Within r2SCAN + spin-orbit coupling, holes in rhombohedral Ba3S6ScY (space group R-3c) is found to have a highest power factor over relaxation time (600 K) of 25 ×10¹⁰ W/(m K² s) and a highest power factor over relaxation time (900 K) of 32 ×10¹⁰ W/(m K² s).
Within HSE06 hybrid DFT, Li2NiAlO4 (space group P2/m) is found to have a calculated least direct gap of 2.45 eV.
Within HSE06 + spin-orbit coupling, hexagonal-diamond Ge (space group P63/mmc) is found to have a undoped conductivity over relaxation time (300 K) of 0.0029 ×10¹⁸ per Ω m s, a undoped conductivity over relaxation time (600 K) of 0.14 ×10¹⁸ per Ω m s and a undoped conductivity over relaxation time (900 K) of 0.77 ×10¹⁸ per Ω m s.
monoclinic CrF3In (space group C2/m) was studied in r2SCAN+U+rVV10 shifted to the HSE06 gap, where its calculated onset above band gap equals 0.10 eV and its direct absorption at 589 nm equals 38 per μm.
triclinic LiO9P3Pb (space group P-1) (at 300 kelvin) was studied in r2SCAN meta-GGA, where its median lifetime (heat carriers along the worst direction) equals 5.6 ps.
In experiments on Fe2O4Zn (Fd-3m), the ordered moment is 4 μB (spinel, for Fe, extrapolated to 0 K). Within AM05, spinel Fe2O4Zn is found to have a spin moment of Fe of 0.90 μB and a spin moment of O of 0.01 μB.
tetragonal AuSb3Zr2 (space group P-4m2) was studied in r2SCAN meta-GGA, where its quadrupole coupling size (Au) equals 271 MHz and its highest NQR line (Au) equals 136 MHz.
Within r2SCAN meta-GGA, HfIrPdGa (space group I-4m2) is found to have a field gradient Vzz (Hf) of -7.23 ×10²¹ V/m², a quadrupole coupling size (Hf) of 589 MHz, a highest NQR line (Hf) of 126 MHz, a field gradient Vzz (Ir) of -12.7 ×10²¹ V/m² and a field gradient's asymmetry (Ir) of 0.00.
Within r2SCAN + spin-orbit coupling, rhombohedral Bi2Ge3S6 (space group R3m) (remark: The undoped crystal's own electrons and holes change the coefficient by 10 μV/K or more up to 10²¹ per cm³ at 300 K, up to 10²¹ at 600 K and up to 10²¹ at 900 K, and the second set's often at heavier doping and lower temperature too. Those values, of which some even have their sign reversed, hang on the overlap, and on giving electrons and holes the same relaxation time. r2SCAN can close a real gap. HSE06 gives these bands no gap) is found to have a undoped conductivity over relaxation time (c, 300 K) of 8.5 ×10¹⁸ per Ω m s, a undoped conductivity over relaxation time (c, 600 K) of 8.4 ×10¹⁸ per Ω m s and a undoped conductivity over relaxation time (c, 900 K) of 8.6 ×10¹⁸ per Ω m s.
tetragonal Ga2Ru4ScZn (space group P4/mmm) was studied in r2SCAN meta-GGA, where its Curie temperature equals 177 K.
tetragonal CrPd9Sn2 (space group P4/mmm) was studied in r2SCAN + spin-orbit coupling, where its orbital moments (spins along c, Cr) equals 0.014 μB and its orbital moments (spins along a, Cr) equals 0.012 μB.
Within r2SCAN meta-GGA, rhombohedral C3N6Sc2 (space group R-3c) (at 300 kelvin) is found to have a lattice thermal conductivity of 8.6 W/(m K), an isotopically pure lattice thermal conductivity of 8.6 W/(m K), a lattice thermal conductivity in 100 nm grains of 5.8 W/(m K), a lattice thermal diffusivity of 4.4 mm²/s and a heat capacity weighted anharmonic linewidth percent of frequency of 1.4.
Within r2SCAN meta-GGA, hexagonal AlSc2 (space group P63/mmc) is found to have a Curie temperature of 105 K.
Within r2SCAN+rVV10, orthorhombic Mn3Se4V (space group Cmm2) is found to have a nearest neighbours (V–Se) of 2.47 Å and a nearest neighbours (Mn–Se) of 2.49 Å.
orthorhombic AgPd3 (space group Cmmm) was studied in r2SCAN + spin-orbit coupling, where its magnetic anisotropy constant equals 0.026 MJ/m³ and its magnetic anisotropy energy equals 0.0034 meV per magnetic atom.
tetragonal CCoPtSc2 (space group P4/mmm) was studied in r2SCAN + spin-orbit coupling, where its orbital moments (spins along c, Sc) equals -0.010 μB, its orbital moments (spins along c, Co) equals 0.047 μB, its orbital moments (spins along c, C) equals -0.004 μB, its orbital moments (spins along a, Sc) equals -0.008 μB and its orbital moments (spins along a, Co) equals 0.029 μB.
Within r2SCAN with HSE06 band edges, a W interstitial in C-type O3Sc2 (remark: further charges may be stable) is found to have a zero phonon line (hole capture at charge +2) of 2.92 eV.
orthorhombic FeNi5Pt6 (space group Cmmm) was studied in r2SCAN + spin-orbit coupling, where its magnetic anisotropy constant equals 0.74 MJ/m³, its magnetic anisotropy energy equals 0.12 meV per magnetic atom, its magnetic anisotropy field equals 2.5 T, its magnetic hardness parameter equals 1.29 and its bound on the energy product equals 112 kJ/m³.
Within r2SCAN + spin-orbit coupling, orthorhombic CoFeMg (space group Imma) is found to have a magnetic anisotropy constant of 0.40 MJ/m³, a magnetic anisotropy energy of 0.052 meV per magnetic atom, a magnetic anisotropy field of 0.87 T, a magnetic hardness parameter of 0.61 and a bound on the energy product of 269 kJ/m³.
LaPdCuAu (space group R3m) was studied in r2SCAN meta-GGA, where its field gradient Vzz (Au) equals 20.1 ×10²¹ V/m², its field gradient's asymmetry (Au) equals 0.00, its quadrupole coupling size (Au) equals 266 MHz and its highest NQR line (Au) equals 133 MHz.
Within r2SCAN+rVV10 with HSE06 band edges, Bi2Se3O10(100) with a PbS(111) overlayer is found to have a conduction offset (film less substrate) of 0.15 eV.
Within HSE06 + spin-orbit coupling, holes in hexagonal elpasolite Cs2NaAlF6 (space group R-3m) (remark: The holes are so heavy that they may hop rather than move in bands, which the calculation assumes) is found to have a highest power factor over relaxation time (300 K) of 2.3 ×10¹⁰ W/(m K² s), a highest power factor over relaxation time (600 K) of 3.1 ×10¹⁰ W/(m K² s) and a highest power factor over relaxation time (900 K) of 3.6 ×10¹⁰ W/(m K² s).
Within r2SCAN + spin-orbit coupling, holes in Ni3Ti-type Pt3Zr (remark: The undoped crystal's own electrons and holes change the coefficient by 10 μV/K or more up to 10²⁰ per cm³ at 300 K, up to 10²¹ at 600 K and up to 10²¹ at 900 K, and the second set's often at heavier doping and lower temperature too. Those values, of which some even have their sign reversed, hang on the overlap, and on giving electrons and holes the same relaxation time) is found to have a Seebeck coefficient at 600 K (doping 1e+18 per cm³) of -5 μV/K and a Seebeck coefficient at 600 K (doping 1e+19 per cm³) of -5 μV/K.
hexagonal MoS2(0001)/trigonal GeO2(10-10) was studied in r2SCAN+rVV10, where its work of separation equals 0.25 J/m², its shortest distance across equals 3.13 Å and its interface dipole equals -0.05 eV.
Within r2SCAN0, CSnTi2 MAX phase (space group P63/mmc) is found to have a formation energy of -0.80 eV per atom.
Within GW (G0W0@r2SCAN), orthorhombic Ca2O3Zn (space group Cmc21) is found to have a calculated least direct gap of 4.87 eV, a quasiparticle weight at valence top of 0.77, a quasiparticle weight at conduction bottom of 0.84, a calculated band gap with spin-orbit coupling of 4.84 eV and a calculated least direct gap with spin-orbit coupling of 4.87 eV.
Zr-site Nb in monoclinic O6Si2Zr (space group C2/c) (at the defect's most favorable μ limit) was studied in r2SCAN with HSE06 band edges, where its formation energy with Fermi level in mid gap equals -0.46 eV.
Within r2SCAN meta-GGA, orthorhombic CoFeIrV (space group Pmmm) is found to have a field gradient Vzz (Ir) of -11.0 ×10²¹ V/m² and a field gradient's asymmetry (Ir) of 0.04.
Within r2SCAN + spin-orbit coupling, tetragonal CrRu2Si (space group P4/mmm) is found to have an orbital moments (spins along a, Cr) of -0.015 μB.
Within r2SCAN meta-GGA, tetragonal MoO6Sc2 (space group P42/mnm) (at 300 kelvin) is found to have a frequency below which heat is carried in 100 nm grains (50%) of 112 cm-1 and a frequency below which heat is carried in 100 nm grains (90%) of 257 cm-1.
The 197Au Mössbauer spectrum of orthorhombic AuBa2F6 (space group Cmce) was studied in r2SCAN meta-GGA, where its quadrupole splitting (Au) equals 0.65 mm/s, its field gradient Vzz (Au) equals 5.84 ×10²¹ V/m² and its field gradient's asymmetry (Au) equals 0.57.
Within r2SCAN + spin-orbit coupling, monoclinic Ni2PdPt2 (space group C2/m) is found to have a magnetic anisotropy constant of 4.85 MJ/m³, a magnetic anisotropy energy of 1.0 meV per magnetic atom, a magnetic anisotropy field of 25 T, a magnetic hardness parameter of 5.04 and a bound on the energy product of 48 kJ/m³.